With HSE06, we obtain for In on the Sn site (In_{Sn}) in rhombohedral thallium trichlorostannate (R3c) (1 of 6 replaced) (remark: doubtful) a net spin magnetic moment per cell of 0.500 μB and a largest single-site spin moment (m_max) of 0.222 μB.

With PBEsol+D3(BJ), we obtain for Te on the Cl site (Te_{Cl}) (site 1 of 3) in orthorhombic caesium tetrachloroaluminate (Pnma) (1 of 32 replaced) a net spin magnetic moment per cell of 1 μB and a largest single-site spin moment (m_max) of 0.822 μB.

Calculations on Re substituting for Mo (site 2 of 4) in a sheet of TiMo4S8Se2 (1 in 8) with HSEsol (remark: doubtful) yield a net spin magnetic moment per cell of 0.000 μB and a largest single-site spin moment (m_max) of 0.000 μB.

With MGGAC, we obtain for neutral antisite Pb on the Te sublattice (Pb_{Te}) in orthorhombic ordered PbSe₀.₅Te₀.₅ (Pmmn) (32-atom host supercell) (remark: doubtful: the moment doesn't fit the electron count, so bands are partly filled on this k-mesh) a net spin magnetic moment per cell of 0.733 μB and a largest single-site spin moment (m_max) of 0.178 μB.

With r2SCAN+D3(BJ), we obtain for Cl on the O site (Cl_{O}) (site 1 of 2) in rhombohedral AcCd₂BiO₆ (R3) (1 of 18 replaced) (remark: doubtful: the moment doesn't fit the electron count, so bands are partly filled on this k-mesh) a net spin magnetic moment per cell of 0.875 μB and a largest single-site spin moment (m_max) of 0.192 μB.

With BEEF-vdW, we obtain for Co on the Cu site (Co_{Cu}) in cubic Cu₃AsS₄ (P4̄3m) (1 of 12 replaced) (remark: doubtful) a net spin magnetic moment per cell of 2.216 μB.

Calculations on Sn on the In site (Sn_{In}) (next to 3 P and 1 Sb) in trigonal In₃GaP₂Sb₂ (P3m1) (x_Sn = 16.7%) with PBE0 (remark: doubtful) yield a net spin magnetic moment per cell of 0.375 μB and a largest single-site spin moment (m_max) of 0.110 μB.

Calculations on Lu substituting for Sr (site 2 of 2) in Sr2GeS4 (P21/m) (1 in 8) with AK13 yield a net spin magnetic moment per cell of 0.990 μB and a largest single-site spin moment (m_max) of 0.238 μB.